DFT results

| compound | symmetry | case | theory | result |
|---|---|---|---|---|
| Sn₄Cd₂Te₃S₃ | Amm2, no. 38 | - | HSE06 | V/N 28 Å³ per atom |
| BaAg₂SiSe₂Te₂ | Fmm2, no. 42 | (110)-oriented surface, 10.9 Å thick film | HSE06 | calculated lowest direct band-gap energy E_dir 2.040 eV |